{"compound": "Nb5Cr", "space_group": "Cmmm", "method": "PBEsol", "average DOS within approximately ±0.4 eV of the Fermi level [states/eV per atom]": 1.248}
{"compound": "inverse Heusler Fe2CoSi", "space_group": "F-43m", "method": "PBEsol", "average DOS within approximately ±0.4 eV of the Fermi level [states/eV per atom]": 0.588, "degree of spin polarisation around EF [%]": 4.04, "maximum local spin moment [μB]": 2.580}
{"compound": "rhombohedral Al1 Co1 Ni1 Ta1", "space_group": "R-3m", "system": "SL with (m, n) = (2, 2)", "method": "PBEsol", "average DOS within approximately ±0.4 eV of the Fermi level [states/eV per atom]": 0.757, "degree of spin polarisation around EF [%]": -1.60, "Hill-averaged shear modulus GH [GPa]": 65.03, "aggregate Young's modulus Y (VRH) [GPa]": 177.2, "maximum local spin moment [μB]": 0.465, "νH": 0.362}
{"compound": "rhombohedral Ca1 Sb2 Ti1", "space_group": "R-3m", "method": "PBEsol", "average DOS within approximately ±0.4 eV of the Fermi level [states/eV per atom]": 0.478}
{"compound": "B2 NiMn", "space_group": "Pm-3m", "method": "HISS", "average DOS within approximately ±0.4 eV of the Fermi level [states/eV per atom]": 0.119, "degree of spin polarisation around EF [%]": 99.55, "maximum local spin moment [μB]": 4.142}
{"compound": "antiperovskite Sc3InC", "space_group": "Pm-3m", "method": "PBEsol", "average DOS within approximately ±0.4 eV of the Fermi level [states/eV per atom]": 0.330}
{"compound": "CrB-type YGe", "method": "r2SCAN", "average DOS within approximately ±0.4 eV of the Fermi level [states/eV per atom]": 0.473}
{"compound": "cubic Ag1 Au1 Ti6", "space_group": "Pm-3", "system": "SL with (m, n) = (1, 1)", "method": "WC", "average DOS within approximately ±0.4 eV of the Fermi level [states/eV per atom]": 1.210}
{"compound": "orthorhombic Hf1 Mo1 N2 V2", "space_group": "Imm2", "method": "PBEsol", "average DOS within approximately ±0.4 eV of the Fermi level [states/eV per atom]": 0.698}
{"compound": "Sr3Ca3Sn2O", "space_group": "P-3m1", "system": "2 + 2 superlattice", "method": "PBEsol", "remark": "doubtful: the average over energy may be far from the value at the Fermi level itself, and can even change the other way", "average DOS within approximately ±0.4 eV of the Fermi level [states/eV per atom]": 0.329}
{"compound": "monoclinic B1 C1 W1", "space_group": "P2/m", "system": "SL with (m, n) = (1, 1)", "method": "PBEsol+SOC", "average DOS within approximately ±0.4 eV of the Fermi level [states/eV per atom]": 0.310}
{"compound": "orthorhombic Al2 Pd1 Pt1 Y4", "space_group": "Pmm2", "system": "SL with (m, n) = (2, 2)", "method": "PBEsol", "average DOS within approximately ±0.4 eV of the Fermi level [states/eV per atom]": 0.919}
{"compound": "orthorhombic Co2 Ge3 La2 Si3", "space_group": "Pmm2", "system": "SL with (m, n) = (1, 1)", "method": "SCAN", "average DOS within approximately ±0.4 eV of the Fermi level [states/eV per atom]": 0.349}
{"compound": "TiCo2CuAlGa", "space_group": "Pmm2", "system": "1 + 1 superlattice", "method": "r2SCAN", "average DOS within approximately ±0.4 eV of the Fermi level [states/eV per atom]": 0.551}
{"compound": "orthorhombic Ba1 Co1 Mg2", "space_group": "Cmcm", "method": "optB86b-vdW", "average DOS within approximately ±0.4 eV of the Fermi level [states/eV per atom]": 0.987, "degree of spin polarisation around EF [%]": -13.36, "maximum local spin moment [μB]": 0.237}
{"compound": "tetragonal Al3 Fe4 Si1", "space_group": "P4/mmm", "method": "PBEsol", "average DOS within approximately ±0.4 eV of the Fermi level [states/eV per atom]": 1.024, "degree of spin polarisation around EF [%]": -39.21, "maximum local spin moment [μB]": 0.662, "MAE per atom (> 0 for easy axis) [meV atom⁻¹]": -0.011, "magneto-crystalline anisotropy energy (MAE) per volume (positive values favour an easy axis) [MJ/m³]": -0.158, "orbital moment m_orb of the most strongly magnetic element [μB]": 0.025}